Calculated properties

formula; space group; case; method; remark; A_iso(¹⁷⁷Hf) [MHz]; ¹⁷⁷Hf dipolar HFC A_dip (A∥ = A_iso + 2A_dip) [MHz]
baddeleyite-type HfO2; -; F_O–S_O pair, charge 0, spin 1/2, on the O site with 3 Hf at a mean 2.08 Å and the O site with 3 Hf at a mean 2.08 Å, about C1 symmetry, nucleus: Hf with 7 O at 2.05 to 2.26 Å, 3.17 Å from the atom with the most spin; r²SCAN on HSE06 geometries; "hardly checked against measurements for such a metal; this charge is never the stable one; the orbital term is left out, and may be large; the isotropic part lacks core polarization"; -26.2; 4.27
hafnon (HfSiO4); -; Al_Si–Y_Hf pair, charge -1, spin 1/2, about Cs symmetry, nucleus: Hf with 8 O at 2.02 to 2.30 Å, 4.47 Å from the atom with the most spin; r²SCAN on HSE06 geometries; the isotropic part lacks core polarization; -1.85; -0.06
θ-Al2O3; -; Hf_Al center, charge 0, spin 1/2, on the Al site with 6 O at a mean 1.93 Å, about Cs symmetry, nucleus: Hf with 6 O at 2.04 to 2.25 Å, part of the defect and with the most spin; HSE06 hybrid DFT; "hardly checked against measurements for such a metal; the orbital term is left out, and may be large; the isotropic part lacks core polarization"; 227; -11.1
ordered Hf0.5Zr0.5O2; Pc; Al_Hf–N_O pair, polar orthorhombic phase, Hf and Zr in alternate (001) planes, charge +3, spin 1/2, on the O site with 2 Hf and 1 Zr at a mean 2.11 Å, about C1 symmetry, nucleus: Hf with 7 O at 2.08 to 2.28 Å, 3.03 Å from the atom with the most spin; PBEsol on HSE06 geometries; the isotropic part lacks core polarization; 5.98; 0.88